Calculated properties

revTPSS run on Ga₄NPSb₂ in R3m, No. 160 finished: N(E) within ~0.2 eV of EF = 0.139 states/eV per atom
rev-vdW-DF2 run on GaIn₃N₂Sb₂ in Pm, No. 6 finished: N(E) within ~0.2 eV of EF = 0.304 states/eV per atom
r2SCAN+D3(BJ) run on KLaSb in Imm2, at 6 GPa (remark: doubtful: the average over energy may be far from the value at the Fermi level itself, and can even change the other way) finished: N(E) within ~0.2 eV of EF = 0.496 states/eV per atom
r2SCAN run on Sr2VGeO6 in Fm-3m finished: N(E) within ~0.2 eV of EF = 0.440 states/eV per atom, spin polarisation near the Fermi level = 100 %, maximum spin magnetic moment on a single atom = 1.054 Bohr magnetons
SCAN run on MgCoPt₂B in P4/mmm, No. 123, on the lattice of MgCoNi2B finished: N(E) within ~0.2 eV of EF = 0.373 states/eV per atom, spin polarisation near the Fermi level = -24.25 %, maximum spin magnetic moment on a single atom = 1.182 Bohr magnetons
LDA run on RuNi3Ge2Si2 in Amm2 finished: N(E) within ~0.2 eV of EF = 0.214 states/eV per atom
LDA run on GaCoF6 in R-3 finished: N(E) within ~0.2 eV of EF = 0.903 states/eV per atom, spin polarisation near the Fermi level = -99.96 %, maximum spin magnetic moment on a single atom = 3.046 Bohr magnetons
r2SCAN run on PdCoNi₄ in Pmmm, No. 47 finished: N(E) within ~0.2 eV of EF = 1.097 states/eV per atom, spin polarisation near the Fermi level = -74.44 %, maximum spin magnetic moment on a single atom = 2.017 Bohr magnetons